Simulation summary

HSE06+D3(BJ) predicts that C9H5N (space group P-1) (under 1 GPa) (remark: doubtful) has an electron effective mass of 2.05 m₀.
As measured, SiO2 (amorphous) has an electron mass of 0.5 m_e (film, tunnelling effective mass, thermally grown thin oxide, Fowler-Nordheim tunnelling). HSE06 gives coesite (SiO2) an electron effective mass of 0.47 m₀.
rev-vdW-DF2 predicts that alpha-SnSe (space group Pnma) (+1.12% [010]/[001] shear strain) has an electron effective mass of 0.16 m₀.
PBEsol gives the cadmium scandium bismuth oxide Cd2ScBiO6 (space group R3) an electron effective mass of 0.24 m₀.
HSE06+D3 gives C7H3F2N (space group P21/m) (at 3 GPa) (remark: doubtful) an electron effective mass of 1.97 m₀.
r2SCAN-L gives CaB2O4 (space group Cccm) an electron effective mass of 1.22 m₀.
PBEsol gives the cesium rhenium oxide Cs3ReO4 (space group I-42m) (remark: doubtful) an electron effective mass of 0.94 m₀.
AK13 predicts that the cesium chromium telluride CsCrTe2 (space group R3m) ((0001)-plane biaxial strain: +1%) has an electron effective mass of 0.55 m₀.